gallium orthoborate (P3_121, #152); HSE06; magnetic moment 0.00 μB per atom
Al2Pt2La (P4/nmm, #129); r²SCAN; magnetic moment 0.00 μB per atom
V7RuSr16O32 (P4/mmm, #123); r2SCAN+U; magnetic moment 0.02 μB per atom
Al4NiY2Ge2 (I4/mmm, #139); r²SCAN; magnetic moment 0.00 μB per atom
InPd2 (Pnma, #62); PBEsol; magnetic moment 0.00 μB per atom
Ba2Cd(BO3)2 (C2/m); HSE06; magnetic moment 0.00 μB per atom
FeCuSr2O6 (P4/mmm, #123); r²SCAN; magnetic moment 0.00 μB per atom
Gd4Si2O7Se3 (I4_1/amd, #141); r²SCAN (remark: the magnetic order is undecided); magnetic moment 0.00 μB per atom
t-barium tin tetrafluoride; rev-vdW-DF2; magnetic moment 0.00 μB per atom
Al7Ga8Ag16YSe32 (I-4, #82); HSEsol; magnetic moment 0.00 μB per atom
ErAsTe (Pnma, #62); r2SCAN+rVV10 (remark: 4f moments left out); magnetic moment 0.00 μB per atom
Hf15ReO32 (P1); r²SCAN (remark: the magnetic order is undecided); magnetic moment 0.06 μB per atom
TcW23N48 (C222, #21); r²SCAN; magnetic moment 0.00 μB per atom
Al3CuSc3Si2 (P-62m, #189); r²SCAN; magnetic moment 0.00 μB per atom
BaCuIn3 (I4mm); r2SCAN+rVV10; magnetic moment 0.00 μB per atom
SnGe2As3 (P-3m1, #164); optB86b-vdW; magnetic moment 0.00 μB per atom